Within r2SCAN meta-GGA, Sr2AgSbO6 (space group #14) is found to have an EFG tensor eigenvalue V_zz for Ag of -2.74 ×10²¹ V/m², an Ag quadrupolar asymmetry parameter η_Q of 0.17, an EFG tensor eigenvalue V_zz for Sr of -6.57 ×10²¹ V/m², a Sr quadrupolar asymmetry parameter η_Q of 0.82, a Sr quadrupolar coupling constant C_Q (absolute value) of 48.5 MHz and a highest ν_NQR(Sr) of 7.62 MHz.
La2RhSe (space group #166) was studied in r²SCAN+rVV10, where its ε″ (interband, 3 eV) equals 13 and its ε″ (interband, 5 eV) equals 10.
C12H18BBrN3P (space group #2) was studied in r²SCAN+rVV10 shifted to the HSE06 gap, where its n_∞ equals 1.75, its electronic part of the relative permittivity (ε_el) equals 3.06, its refractive index at 589 nm equals 1.79, its long-wavelength birefringence equals 0.339, its double refraction for 589 nm light equals 0.394 and its Abbe number equals 23.
Within HSE06 hybrid DFT, SrCa2S3 (space group P-3m1) is found to have a computed band gap of 3.39 eV.
Co3Pd4 (space group #12) was studied in r2SCAN meta-GGA, where its Co-3d N(E_F) per eV per Co atom equals 0.89 and its Pd-4d N(E_F) per eV per Pd atom equals 0.36.
Within r2SCAN meta-GGA, Ba2Zn3Ga2 (space group #12) is found to have a net spin moment of 0.06 Bohr magnetons per atom.
La6MgZn5 (space group #71) was studied in r2SCAN meta-GGA, where its ε″ (interband, 3 eV) equals 8.3 and its ε″ (interband, 5 eV) equals 6.0.
TlBe2PuF8 (space group #148) was studied in r2SCAN meta-GGA, where its ΔE to next VB (same spin) equals 0.26 eV and its depth of the opposite-spin valence-band top below the VBM equals 2.75 eV.
Rb4U3Si4O17 (space group #12) was studied in HSE06 hybrid DFT, where its largest sphere-integrated U moment magnitude equals 1.67 μ_B.
Within r²SCAN+U, Fe3O2(PO4)2 (space group P21/c) is found to have a mean Bader charge on iron atoms of 2.02 e, a mean Bader charge on phosphorus atoms of 3.91 e and a mean Bader charge on oxygen atoms of -1.39 e.
Within r²SCAN+U+rVV10, CsCdMnCl6 (space group #5) is found to have a mean Bader charge on cesium atoms of 0.90 e, a mean Bader charge on cadmium atoms of 1.22 e, a mean Bader charge on manganese atoms of 1.62 e and a mean Bader charge on chlorine atoms of -0.62 e.
Within r2SCAN meta-GGA, LiClO4·H2O (space group #15) is found to have a hole effective mass along b of 3.8 m_0, a m_h* (5° from a) of 17 m_0 and a m* of holes at 5° from the normal to (001) of 42 m_0.
Within r²SCAN+U, ScCrAsO6 (space group #102) is found to have a m(Cr) of 1.80 μ_B.
TiFe3C (space group #221) was studied in r2SCAN meta-GGA, where its mean Bader charge on titanium atoms equals 1.34 e, its mean Bader charge on iron atoms equals 0.04 e and its mean Bader charge on carbon atoms equals -1.48 e.
Pb3TiO6 (space group Cmc21) was studied in r²SCAN with spin–orbit coupling, where its SOC-induced valence-band spin splitting equals 2 meV and its conduction band spin-splitting energy equals 0.00 meV.
Within r²SCAN+U, FrAlCr2O8 (space group #164) is found to have an EFG tensor eigenvalue V_zz for Fr of -0.21 ×10²¹ V/m², a Fr quadrupolar asymmetry parameter η_Q of 0.00, an EFG tensor eigenvalue V_zz for Al of 0.02 ×10²¹ V/m², an Al quadrupolar asymmetry parameter η_Q of 0.00, an Al quadrupolar coupling constant C_Q (absolute value) of 0.070 MHz and a highest ν_NQR(Al) of 0.021 MHz.
Within r²SCAN+rVV10 shifted to the HSE06 gap, Ca2ZnBiSb (space group #36) is found to have an index of refraction for a-polarized light (589 nm) of 4.72, a refractive index at 589 nm for light polarized along b of 4.55 and a refractive index n_c at 589 nm of 4.20.
RbPuSn2F8 (space group #10) was studied in r²SCAN+rVV10 shifted to the HSE06 gap, where its n_∞ equals 1.66, its electronic part of the relative permittivity (ε_el) equals 2.74, its refractive index at 589 nm equals 1.68, its long-wavelength birefringence equals 0.066, its double refraction for 589 nm light equals 0.077 and its Abbe number equals 43.
Within r2SCAN meta-GGA, Sc3Co7B2 (space group #166) is found to have an EFG tensor eigenvalue V_zz for B of -0.56 ×10²¹ V/m², a B quadrupolar asymmetry parameter η_Q of 0.00, a B quadrupolar coupling constant C_Q (absolute value) of 0.554 MHz and a highest ν_NQR(B) of 0.277 MHz.
Sc6Ga2CO (space group #225) was studied in r2SCAN meta-GGA, where its spectral reflectance R(λ) at 450 nm equals 49 %, its spectral reflectance R(λ) at 550 nm equals 46 %, its spectral reflectance R(λ) at 633 nm equals 53 % and its spectral reflectance R(λ) at 650 nm equals 52 %.
Within r2SCAN meta-GGA, V2CrIr2CuAl2 (space group #115) is found to have a 3d orbital population per Cu atom (occupied states) of 9.7, an occupied Cu 3d band center relative to the Fermi level of -3.62 eV, a 3p orbital population per Al atom (occupied states) of 2.5 and an occupied Al 3p band center relative to the Fermi level of -4.16 eV.
SrLaMgZn (space group #216) was studied in r2SCAN meta-GGA, where its 5d orbital population per La atom (occupied states) equals 3.0, its occupied La 5d band center relative to the Fermi level equals -1.23 eV, its 4f orbital population per La atom (occupied states) equals 0.1, its occupied La 4f band center relative to the Fermi level equals -0.57 eV, its 3d orbital population per Zn atom (occupied states) equals 10 and its occupied Zn 3d band center relative to the Fermi level equals -7.00 eV.
Na4Rh3TcS8 (space group #166) was studied in r2SCAN meta-GGA, where its heat of formation equals -0.89 eV per atom.
Within r2SCAN meta-GGA, AgAu2Zn (space group #65) is found to have a mean Bader basin volume V_Bader of Ag of 15.3 Å^3, a mean Bader basin volume V_Bader of Au of 19.4 Å^3 and a mean Bader basin volume V_Bader of Zn of 12.4 Å^3.
Within r2SCAN meta-GGA, TlBS2 (space group #166) is found to have a mean Bader charge on thallium atoms of 0.62 e, a mean Bader charge on boron atoms of 1.63 e and a mean Bader charge on sulfur atoms of -1.13 e.
Ac2AuO2 (space group #139) was studied in r2SCAN meta-GGA, where its distance between the nearest actinium and oxygen atoms equals 2.47 angstrom and its distance between the nearest gold and actinium atoms equals 3.61 angstrom.
Within r2SCAN meta-GGA, Sc5In2Si (space group I4/mcm) is found to have a maximum ρλ over the transport axes of 34.3 ×10⁻¹⁶ Ω m² and a current spin polarization of 5 %.
Within r²SCAN+rVV10, La8Ir3PtTe4 (space group #166) is found to have a spectral position of the reflectivity minimum of 730 nm and a R at the reflectance dip of 23 %.
C8H6N2 (space group #19) was studied in r²SCAN+rVV10 shifted to the HSE06 gap, where its n_∞ equals 1.89, its electronic part of the relative permittivity (ε_el) equals 3.59, its refractive index at 589 nm equals 1.97, its long-wavelength birefringence equals 0.375, its double refraction for 589 nm light equals 0.433 and its Abbe number equals 14.
Within r2SCAN meta-GGA, face-centered cubic potassium is found to have a density of states at the Fermi energy of 0.73 per eV per atom.
LiAgGaF5 (space group #15) was studied in r2SCAN meta-GGA, where its electron effective mass for density of states calculations equals 0.57 m_0, its N_c at 300 K equals 1.1e+19 per cm³, its ΔE to next CB equals 2.82 eV, its hole effective mass equals 14 m_0, its m*_DOS,h equals 19 m_0 and its N_v at 300 K equals 2.1e+21 per cm³.
La2PtZn3 (space group Pmm2) was studied in r2SCAN meta-GGA, where its σ_abs/V for a small spherical nanoparticle in water at λ = 400–700 nm equals 28 μm²/μm³ and its σ_abs/V for a small spherical nanoparticle in water at λ = 700–1350 nm equals 4.3 μm²/μm³.